First-principles data

formula  system  method  remark  segregation energy from a substitutional site in bulk Mo (negative if bound) (most stable site) [eV]
Ca at the Σ3 (110) twist grain boundary in bcc Mo  one solute atom per 0.84 nm²  DFT (PBEsol)  the same calculation in r2SCAN missed its lab check  0.00